First-principles data

Formula, Space group, Functional, Remark, Magnetic moment [μ_B/atom]
Ni3Li2F8, P4_332, r2SCAN+U, the magnetic order is undecided, 0.46
GaBiO4, P2/c, HSE06, -, 0.00
V3Co3Ga2, Pn-3m, r2SCAN, -, 0.33
Bi4NbTi4, I4/m, PBEsol, -, 0.00
Gd3As2Te, P-3m1, r2SCAN, the magnetic order is undecided, 0.00
AlTa4C3, P6_3/mmc, PBEsol, -, 0.00
Nb7TiLa4Li8O28, Pm, r2SCAN, -, 0.00
Ca2BN2Cl, Pnma, r2SCAN, -, 0.00
Li2BaSe2, P-3m1, r2SCAN, -, 0.00
BWO (Bi2WO6), Aea2, r2SCAN+U, -, 0.00
Hf4O, Cmce, r2SCAN, -, 0.00
EuHg3, P63/mmc, r2SCAN, -, 0.00